At the r²SCAN level, the (110) surface of Sr3Au4Al4 (I-43m) shows an E_ad of H using r²SCAN of -0.56 eV, an adsorption energy of CO calculated with the r²SCAN functional of -1.31 eV and an atomic hydrogen adsorption energy minus CO adsorption energy from the r²SCAN meta-GGA of 0.75 eV.
At the r²SCAN level, the (001) surface of MnFe4Co2Al (Pmma) (slab: large) shows an E_ad of H using r²SCAN of 0.00 eV, an E_ad of N using r²SCAN of -1.08 eV and a difference in adsorption energies (H minus N) at the r²SCAN level of 1.08 eV.
According to r²SCAN, the (001) face of Ni12Zn9Sn2Ge (Cm) (slab: large) has an E_ad of H using r²SCAN of -0.34 eV, an E_ad of O using r²SCAN of 0.84 eV and a difference in adsorption energies (H minus O) at the r²SCAN level of -1.17 eV.
At the r²SCAN level, the (10-12) surface of HfTi2N3 (P-3m1) (slab: large) shows an E_ad of H using r²SCAN of -0.54 eV.
At the r²SCAN level, the (210) surface of ZrZnGe (Pnma) (slab: large) shows an E_ad of H using r²SCAN of -0.30 eV.
At the r²SCAN level, the (001) face of Ni5RuAl3Te (P4/nmm) (slab: large) shows an E_ad of H using r²SCAN of 0.18 eV, an adsorption energy of OOH calculated with the r²SCAN functional of 4.79 eV and an atomic hydrogen adsorption energy minus OOH adsorption energy from the r²SCAN meta-GGA of -4.61 eV.
According to r²SCAN, the (11-20) face of Cu7Sn6 (R32) (slab: large) has an E_ad of H using r²SCAN of -0.08 eV, an adsorption energy of CO calculated with the r²SCAN functional of -0.96 eV and an atomic hydrogen adsorption energy minus CO adsorption energy from the r²SCAN meta-GGA of 0.88 eV.
At the r²SCAN level, the (0001) face of Zn6Al10B (R3m) (slab: large) shows an E_ad of H using r²SCAN of 0.14 eV, an E_ad of N using r²SCAN of -1.25 eV and a difference in adsorption energies (H minus N) at the r²SCAN level of 1.40 eV.
According to r²SCAN, Pd2PtB (C2/c) has an E_ad of H using r²SCAN of -0.47 eV, an E_ad of S using r²SCAN of -1.47 eV and a difference in adsorption energies (H minus S) at the r²SCAN level of 1.00 eV.
At the r²SCAN level, the (100) face of Co3CdN (Pm-3m) shows an E_ad of H using r²SCAN of -0.55 eV.
At the r²SCAN level, the (210) face of CeSi (Pnma) shows an E_ad of H using r²SCAN of -0.45 eV, an E_ad of N using r²SCAN of -2.20 eV and a difference in adsorption energies (H minus N) at the r²SCAN level of 1.75 eV.
According to r²SCAN, the (100) face of Ni7CuGe2Si2 (Pm) (slab: large) has an E_ad of H using r²SCAN of -0.38 eV.
At the r²SCAN level, the (10-10) face of NiPt2SnSb2 (P6_3/mmc) shows an E_ad of H using r²SCAN of -0.29 eV.
At the r²SCAN level, the (001) surface of Ni7Cu4Sn3Sb5 (Amm2) (slab: large) shows an E_ad of H using r²SCAN of -0.41 eV, an adsorption energy of CH3 calculated with the r²SCAN functional of 0.92 eV and an atomic hydrogen adsorption energy minus CH3 adsorption energy from the r²SCAN meta-GGA of -1.33 eV.
At the r²SCAN level, the (01-18) face of ordered Zr0.75Ti0.25C (R-3m) (slab: large) shows an E_ad of H using r²SCAN of -0.76 eV, an E_ad of N using r²SCAN of -0.67 eV and a difference in adsorption energies (H minus N) at the r²SCAN level of -0.09 eV.
According to r²SCAN, the (001) face of FeNiSi4 (P4/mmm) has an E_ad of H using r²SCAN of -0.05 eV, an E_ad of S using r²SCAN of -0.88 eV and a difference in adsorption energies (H minus S) at the r²SCAN level of 0.83 eV.